DFT results

Q: What does DFT (r2SCAN) give for Al₆VTi (P4/mmm, tetragonal)?
A: The density of electronic states g(E) within roughly 0.2 eV on either side of the Fermi level is 0.326 states/eV per atom.

Q: What does DFT (r2SCAN) give for RhMoTa₆ (Cmmm, orthorhombic) (keeping the V₆MoRh lattice)?
A: The density of electronic states g(E) within roughly 0.2 eV on either side of the Fermi level is 0.422 states/eV per atom.

Q: What does DFT-PBEsol give for BaGeSb (P6̄m2, hexagonal) (remark: doubtful)?
A: The density of electronic states g(E) within roughly 0.2 eV on either side of the Fermi level is 0.512 states/eV per atom and the mean Fermi speed is 6.112 10⁵ m/s.

Q: What does r²SCAN+SOC give for IrCoGe₂ (Pmn2₁, orthorhombic) (+2% uniaxial deformation along [010], cell otherwise fixed)?
A: The density of electronic states g(E) within roughly 0.2 eV on either side of the Fermi level is 0.706 states/eV per atom.

Task: estimate the DFT-PBEsol result for CaF2-type Al₂Pt (-3.6% uniaxial deformation along [001]).
Answer: density of electronic states g(E) within roughly 0.2 eV on either side of the Fermi level 0.392 states/eV per atom, mean Fermi speed 9.825 10⁵ m/s, energy difference ΔE with respect to the unstrained lattice 7.104 meV/atom and uniaxial stress (tension positive) -3.870 GPa

Task: estimate the DFT (r2SCAN) result for Zr₂CTe (P6₃/mmc, hexagonal).
Answer: density of electronic states g(E) within roughly 0.2 eV on either side of the Fermi level 0.238 states/eV per atom

Task: estimate the hybrid DFT (HSE06) result for Sn₂CaAs (P4/mmm, tetragonal) (keeping the CaSn₂Sb lattice).
Answer: density of electronic states g(E) within roughly 0.2 eV on either side of the Fermi level 0.499 states/eV per atom and mean Fermi speed 7.214 10⁵ m/s

Task: estimate the DFT-PBEsol result for MoSi2-type AlCr₂ (+1.6% biaxial strain in (110), no Poisson relaxation).
Answer: density of electronic states g(E) within roughly 0.2 eV on either side of the Fermi level 0.871 states/eV per atom, mean Fermi speed 2.682 10⁵ m/s, energy difference ΔE with respect to the unstrained lattice 8.802 meV/atom and mean in-plane normal stress in the tension-positive convention 6.927 GPa

Q: What does hybrid DFT (HSE06) give for ordered InP₀.₂₅Sb₀.₇₅ (R3m, rhombohedral) (under biaxial strain of -4.5% in the (0001) plane)?
A: The density of electronic states g(E) within roughly 0.2 eV on either side of the Fermi level is 0.028 states/eV per atom, the energy difference ΔE with respect to the unstrained lattice is 45.02 meV/atom and the mean in-plane normal stress in the tension-positive convention is -5.192 GPa.

Q: What does MS2 give for PdNiMg₂ (Fm3̄m, cubic) (keeping the Mg₂NiCu lattice)?
A: The density of electronic states g(E) within roughly 0.2 eV on either side of the Fermi level is 0.337 states/eV per atom, the mean Fermi speed is 7.304 10⁵ m/s, the spin polarization near the Fermi level is 21.33 % and the maximum site-projected spin moment is 0.387 Bohr magnetons.

Q: What does EV93 give for In₂Ga₃AsBi₄ (Imm2, orthorhombic) (keeping the In₂Ga₃AsSb₄ lattice)?
A: The density of electronic states g(E) within roughly 0.2 eV on either side of the Fermi level is 0.048 states/eV per atom.

Q: What does OFR2 give for Cu₃Ta (Pm3̄m, cubic)?
A: The density of electronic states g(E) within roughly 0.2 eV on either side of the Fermi level is 1.474 states/eV per atom and the mean Fermi speed is 2.420 10⁵ m/s.

Q: What does r²SCAN+SOC give for HfGe2 (Cmcm)?
A: The density of electronic states g(E) within roughly 0.2 eV on either side of the Fermi level is 0.265 states/eV per atom.

Task: estimate the DFT-PBEsol result for MoTiCAs (P6₃mc, hexagonal).
Answer: density of electronic states g(E) within roughly 0.2 eV on either side of the Fermi level 0.498 states/eV per atom, Hill-averaged shear modulus GH 118.6 GPa, isotropic Young's modulus in the Voigt–Reuss–Hill (VRH) scheme 299.7 GPa, elastic tensor component C11 336.8 GPa, elastic tensor component C12 112.2 GPa and elastic tensor component C13 172.0 GPa

Task: estimate the DFT-PBEsol result for AuCaBa₂ (P4/mmm, tetragonal) (keeping the Ba₂SrAu lattice).
Answer: density of electronic states g(E) within roughly 0.2 eV on either side of the Fermi level 1.094 states/eV per atom, mean Fermi speed 3.128 10⁵ m/s, Drude plasma energy ħω_p averaged over directions 3.023 eV, ab-plane unscreened plasma frequency 3.056 eV, c-axis Drude plasma frequency 2.957 eV and bulk resistivity × MFP, directional mean 20.37 10⁻¹⁶ Ω m²

Q: What does DFT-PBEsol give for CuAs (P3̄m1, trigonal)?
A: The density of electronic states g(E) within roughly 0.2 eV on either side of the Fermi level is 0.381 states/eV per atom, the mean Fermi speed is 7.387 10⁵ m/s, the Drude plasma energy ħω_p averaged over directions is 6.201 eV, the ab-plane unscreened plasma frequency is 6.700 eV, the c-axis Drude plasma frequency is 5.057 eV and the bulk resistivity × MFP, directional mean is 11.12 10⁻¹⁶ Ω m².